{"formula": "α-quartz SiO2", "sg": "P3221", "case": "lithium interstitial defect next to substitutional magnesium on the silicon site, N↑ − N↓ equivalent to 1 μB at q = 0 and 0 μB at q = -1", "xc": "HSE06", "configuration coordinate displacement ΔQ for the 0/-1 transition [amu^½ Å]": 2.13, "maximum atomic displacement between charge states 0 and -1 [Å]": 0.19}
{"formula": "GaN", "case": "substitutional lithium on the gallium site next to substitutional aluminum on the gallium site, N↑ − N↓ equivalent to 3 μB at q = +1 and 2 μB at q = 0", "xc": "HSE06", "remark": "the same atoms are lower as another defect; the spin is unsure", "configuration coordinate displacement ΔQ for the +1/0 transition [amu^½ Å]": 1.76, "maximum atomic displacement between charge states +1 and 0 [Å]": 0.16}
{"formula": "Si", "case": "substitutional tin next to substitutional indium, N↑ − N↓ equivalent to 1 μB at q = 0 and 0 μB at q = -1", "xc": "HSE06", "remark": "the pair isn't bound at some charges", "configuration coordinate displacement ΔQ for the 0/-1 transition [amu^½ Å]": 1.52, "maximum atomic displacement between charge states 0 and -1 [Å]": 0.08}
{"formula": "beta-Si3N4", "sg": "P63/m", "case": "Si on N's site next to interstitial H, on the N site with 3 Si neighbours at a mean 1.73 Å, net spin 0 μB at charge +2 and 1 μB at charge +1, in a metastable form at charge +1", "xc": "HISS", "remark": "one charge is never the lowest (negative U); the pair isn't bound at some charges", "configuration coordinate displacement ΔQ for the +2/+1 transition [amu^½ Å]": 2.29, "maximum atomic displacement between charge states +2 and +1 [Å]": 0.34}
{"formula": "monoclinic HfO2", "sg": "P21/c", "case": "missing oxygen atom next to substitutional silicon on the hafnium site, O site, CN = 3 (Hf), d_avg = 2.08 Å, M = 0 μB (q = -2), 1 μB (q = -3), metastable at q = -3", "xc": "DD-r²SCAN", "remark": "it has rearranged away from the named sites; one charge is never the lowest (negative U)", "configuration coordinate displacement ΔQ for the -2/-3 transition [amu^½ Å]": 4.89, "maximum atomic displacement between charge states -2 and -3 [Å]": 0.36}
{"formula": "alpha-Al2O3", "sg": "R-3c", "case": "vacancy of O next to a vacancy of O, net spin 1 μB at charge +3 and 0 μB at charge +2", "xc": "DD-r²SCAN", "remark": "one charge is never the lowest (negative U); the pair isn't bound at some charges", "configuration coordinate displacement ΔQ for the +3/+2 transition [amu^½ Å]": 1.85, "maximum atomic displacement between charge states +3 and +2 [Å]": 0.19}
{"formula": "GaAs", "case": "missing gallium atom next to substitutional carbon on the arsenic site, N↑ − N↓ equivalent to 2 μB at q = -2 and 1 μB at q = -3", "xc": "HISS", "remark": "the pair isn't bound at some charges", "configuration coordinate displacement ΔQ for the -2/-3 transition [amu^½ Å]": 3.98, "maximum atomic displacement between charge states -2 and -3 [Å]": 0.32}